Simulation summary

According to MACE-MPA-0 (machine-learned potential), RuNbO4 (space group Cmmm) has a bulk modulus K of 203 GPa.

At the PBE+D3(BJ) level, Al2AsSb (space group P-4m2) shows a bulk modulus K of 62 GPa.

According to EAM (force field), Ti4MoAl3 (space group Cm) (remark: doubtful) has a bulk modulus K of 85 GPa.

According to PET-OMat-S (machine-learned potential), the Pt-In-Pb compound PtInPb (space group Imma) has a bulk modulus K of 74 GPa.